Calculated properties

According to r²SCAN+rVV10, one Mg atom on suspended single-layer 1H-MoTe2 with one O substituting for Te on the upper side (adsorption from the upper side, relaxed) has a Bader charge on the Mg atom of 0.91 e, a Hirshfeld spin population of Mg, N↑ − N↓ of 0.00 μ_B, a total magnetisation of 0.0 μ_B and a shortest magnesium–oxygen distance of 1.97 Å.

At the r²SCAN on r²SCAN+rVV10 geometries level, a surface Mg atom (bonded to 5 O, and to N of the adsorbate; 0.1 Å above the adsorbate-free surface's top heavy atom; Mg-O 2.07 to 2.22 Å, Mg-adsorbate N 2.18 Å; one of 2 alike) beside intact adsorbed W(NtBu)2(NMe2)2 on pristine MgO (100) facet (0.57 nm⁻² coverage) shows a Mg Bader charge (ground state) of 1.68 e and a Bader charge of Mg with the core hole (hole charge included) of 2.26 e.